First-principles data

| formula | symmetry | case | theory | remark | result |
|---|---|---|---|---|---|
| Cs6O15Sc8 | C2/m, no. 12 | - | DFT-LDA | - | calculated direct band gap 3.06 eV |
| GaNi2Si3 | R-3m, no. 166 | - | r2SCAN meta-GGA | - | volume per atom 13.3 Å3/atom |
| Al2Si2Th | P-3m1, no. 164 | - | r2SCAN meta-GGA | - | D_calc 5.42 g/cm3; energy above the convex hull of competing phases 35 meV atom⁻¹; atomization energy per atom 4.84 eV/atom; density of states at the Fermi level 0.47 per eV per atom |
| Mg4Ta6Mo6InGeC9 | P1 | - | r2SCAN meta-GGA | - | volume per atom 13.8 Å3/atom |
| Cr3Mo2O12 | Pbcn, no. 60 | - | r2SCAN meta-GGA | - | site magnetic moment (max.) 2.31 μB; magnetization 0.00 T; magnetic energy difference ΔE = E_other − E_FM (lowest-energy other order) -18 meV per magnetic atom |
| B2HfO6Sr | R-3, no. 148 | - | r²SCAN+U, at the excited state's structure | - | energy distance of the 5d state of divalent europium below the bottom of the conduction band 0.60 eV |
| SrTi3O7 | P21/m | - | r2SCAN meta-GGA | - | volume per atom 13.7 Å3/atom |
| Ca2La3Si3 | P63/mcm | - | r²SCAN+rVV10 | - | D_calc 4.22 g/cm3; energy above the convex hull of competing phases 48 meV atom⁻¹; atomization energy per atom 4.61 eV/atom; density of states at the Fermi level 0.18 per eV per atom |
| pyrochlore NbO3Tl(111) slab | - | - | DFT (PBEsol) | may be polar | surface energy per unit area 0.85 J/m^2 |
| GaN3SrTaTh | Cmcm, no. 63 | - | r2SCAN meta-GGA | - | volume per atom 17.0 Å3/atom |
| HKMg2Te2 | P4/mmm, no. 123 | point defect Sb_Te | the study of a defect in HSE06 (with r²SCAN+rVV10's lattice and size correction) | - | HSE06 donor ionization energy 2.26 eV; HSE06 acceptor ionisation energy of the defect, measured from the top of the valence band 0.83 eV; depth of the deepest CTL from the closest band edge (HSE06 hybrid functional) 0.83 eV |
| InLiMg2Te4 | Pmn21, no. 31 | - | r²SCAN+rVV10 | - | D_calc 4.26 g/cm3; energy above the convex hull of competing phases 5 meV atom⁻¹; atomization energy per atom 3.12 eV/atom |
| BeCaCdF4O4S | I-4m2, no. 119 | - | r2SCAN meta-GGA | - | D_calc 3.86 g/cm3; atomization energy per atom 4.74 eV/atom |
| CsH2Se2Tl | I4/m, no. 87 | - | r²SCAN+rVV10 | - | bulk modulus B_0 13 GPa |
| Pd27Sn26Ti25 | R3, no. 146 | neutral point defect v_Ti, under titanium-rich conditions | r2SCAN meta-GGA | - | E_form 2.66 eV |
| Co20LuMn18Th | I4/m, no. 87 | - | r2SCAN meta-GGA | - | D_calc 8.75 g/cm3; energy above the convex hull of competing phases 92 meV atom⁻¹; atomization energy per atom 4.17 eV/atom; density of states at the Fermi level 0.63 per eV per atom |